Computed values

When an O vacancy near the interface of amorphous HfO2 on amorphous InGa3Zn2O8 (1.0 Å into the amorphous HfO2 from interface 1, total charge 0, reaction: the O vacancy + H2 → 2 H on its cations) is calculated with r2SCAN+rVV10 (remark: one path at one site in one model; the H2 is bound to the site; the reactants have a lower arrangement; not checked against measurements), the forward reaction barrier is 0.05 eV and the reaction energy, ΔE is -1.50 eV.
We ran r2SCAN on an O vacancy near the interface of amorphous Al2O3 on amorphous InGaZnO4 (1.5 Å into the amorphous InGaZnO4 from interface 1, total charge +2, reaction: H in the O vacancy + H on a nearby anion → the vacancy + H2) (remark: one path at one site in one model; not checked against measurements) and found that its forward reaction barrier is 1.33 eV.
We ran LC-ωPBE on a dangling bond on a Ge atom bound to three Si atoms in the vicinity of the unstrained Si0.75Ge0.25(001)–SiO2 interface (0.5 Å into the Si0.75Ge0.25 from interface 2, total charge 0, reaction: Ge• + H2 → Ge-H + H) (remark: one path at one site in one model; the same calculation in HSE06 missed its lab check) and found that its forward reaction barrier is 1.29 eV.
When a regular O atom near the interface of HfO2/SiO2 on Si(001) (1.3 Å into the amorphous SiO2 from interface 4, the lower (001) face of Si against SiO2, total charge +1, reaction: H in a bond of the channel → H on the interface's O) is calculated with HSE06 (remark: one path at one site in one model; not checked against measurements), the forward reaction barrier is 1.95 eV, the activation energy of the reverse reaction is 1.70 eV and the reaction energy, ΔE is 0.25 eV.
We ran r2SCAN+rVV10 on an O vacancy near the interface of SiO2 on both polar faces of 4H-SiC (5.2 Å into the amorphous SiO2 from interface 1, the Si face, (0001), of 4H-SiC against SiO2, total charge 0, reaction: Si-Si + H2O → Si-OH + H-Si) (remark: one path at one site in one model; not checked against measurements) and found that its forward reaction barrier is 1.24 eV, its activation energy of the reverse reaction is 3.18 eV and its reaction energy, ΔE is -1.94 eV.
We ran HSE06 on regular O site near the interface between amorphous InGaZnO4 and amorphous SiO2 on top of it, model 2 (1.2 Å into the amorphous InGaZnO4 from interface 1, total charge +1, reaction: O-H → H on another O, sought towards the channel's middle) (remark: one path at one site in one model; not checked against measurements) and found that its forward reaction barrier is 0.06 eV, its activation energy of the reverse reaction is 0.06 eV and its reaction energy, ΔE is -0.01 eV.
We ran r2SCAN on O vacancy in the vicinity of the a-InGaZn4O7/a-Al2O3 interface (1.4 Å into the amorphous InGaZn4O7 from interface 2, total charge +2, reaction: H in the O vacancy + H on a nearby anion → the vacancy + H2) (remark: one path at one site in one model; not checked against measurements) and found that its forward reaction barrier is 0.89 eV, its activation energy of the reverse reaction is 0.35 eV and its reaction energy, ΔE is 0.54 eV.
When a Si dangling bond (back-bonded to two Ge and one O) near the HfO2/SiO2/Si0.75Ge0.25(001) interface with Si0.75Ge0.25 strained to Si (0.4 Å into the Si0.75Ge0.25 from interface 4, the lower (001) face of Si0.75Ge0.25 against SiO2, total charge 0, reaction: Si-H → H in one of that atom's back bonds) is calculated with HSE06 (remark: one path at one site in one model; this method missed its lab check), the forward reaction barrier is 1.98 eV, the activation energy of the reverse reaction is 0.14 eV and the reaction energy, ΔE is 1.83 eV.
We ran HISS on an N-Si2Ga dangling bond near the polar GaN/Si3N4 interfaces (1.5 Å into the amorphous Si3N4 from interface 1, the Ga face, (0001), of GaN against Si3N4, total charge 0, reaction: N-H + H′2 → N-H′ + HH′) (remark: one path at one site in one model; not checked against measurements) and found that its forward reaction barrier is 1.59 eV, its activation energy of the reverse reaction is 1.59 eV and its reaction energy, ΔE is 0.00 eV.
When host Zn-O bond close to the interface of an amorphous Al2O3 film on amorphous InGa3Zn2O8 (1.6 Å into the amorphous InGa3Zn2O8 from interface 1, total charge 0, reaction: Zn-O + H2O → Zn-OH + H-O) is calculated with RPBE (remark: one path at one site in one model; the bonds that change differ from those named; not checked against measurements), the forward reaction barrier is 0.70 eV, the activation energy of the reverse reaction is 0.47 eV and the reaction energy, ΔE is 0.23 eV.
When O vacancy in the vicinity of the a-InGaZnO4/a-HfO2 interface (6.7 Å into the amorphous InGaZnO4 from interface 2, total charge 0, reaction: the O vacancy + H2 → 2 H on its cations) is calculated with r2SCAN (remark: one path at one site in one model; may include a change elsewhere in the stack; the reactants have a lower arrangement; not checked against measurements), the forward reaction barrier is 0.75 eV.
When host Si-O bond close to the interface of an amorphous HfO2 film on amorphous SiO2 (1.3 Å into the amorphous SiO2 from interface 1, total charge 0, reaction: Si-O + H2O → Si-OH + H-O) is calculated with RPBE (remark: one path at one site in one model; not checked against measurements), the forward reaction barrier is 3.64 eV, the activation energy of the reverse reaction is 1.15 eV and the reaction energy, ΔE is 2.49 eV.
We ran r2SCAN+rVV10 on an oxygen vacancy close to the Si(001)–SiO2 interface in structural model 2 (5.0 Å into the amorphous SiO2 from interface 1, total charge 0, reaction: Si-Si + H2O → Si-OH + H-Si) (remark: one path at one site in one model; may include a change elsewhere in the stack; not checked against measurements) and found that its forward reaction barrier is 1.35 eV, its activation energy of the reverse reaction is 2.97 eV and its reaction energy, ΔE is -1.62 eV.
When a Ga dangling bond (backed by three N) near the interface of SiO2 on the polar faces of Al0.25Ga0.75N (0.6 Å into the Al0.25Ga0.75N from interface 1, the metal face, (0001), of Al0.25Ga0.75N against SiO2, total charge 0, reaction: Ga• + H2 → Ga-H + H) is calculated with RPBE (remark: one path at one site in one model; the H2 is bound to the site; the released atom ends up bonded, not free; not checked against measurements), the forward reaction barrier is 1.30 eV, the activation energy of the reverse reaction is 1.06 eV and the reaction energy, ΔE is 0.24 eV.
We ran r2SCAN on an O vacancy near the interface of Al2O3 on GaN(0001) (4.7 Å into the amorphous Al2O3 from interface 2, the N face, (000-1), of GaN against Al2O3, total charge +1, reaction: H in the O vacancy → the vacancy + H on a nearby anion) (remark: one path at one site in one model; not checked against measurements) and found that its forward reaction barrier is 3.23 eV, its activation energy of the reverse reaction is 0.23 eV and its reaction energy, ΔE is 3.00 eV.
We ran r2SCAN on an As• defect bonded to one each of Al, Ga and In near the Al2O3/In0.5Ga0.5As(001) (As-terminated) interface (1.0 Å into the In0.5Ga0.5As from interface 2, the lower As-terminated (001) face of In0.5Ga0.5As against Al2O3, total charge 0, reaction: As• + NH3 → As-NH2 + H) (remark: one path at one site in one model; the bonds that change differ from those named; the released atom ends up bonded, not free; not checked against measurements) and found that its forward reaction barrier is 0.97 eV, its activation energy of the reverse reaction is 1.34 eV and its reaction energy, ΔE is -0.37 eV.